With EAM (force field), we obtain for Ti5CuAl4 [P4/mmm] a polycrystalline shear modulus in the Voigt-Reuss-Hill approximation of 25.67 GPa, a Young's modulus E in the Hill approximation of 69.22 GPa, a C11 of 133.7 GPa, a C12 of 44.18 GPa, a C13 of 64.25 GPa and a C33 of 82.77 GPa.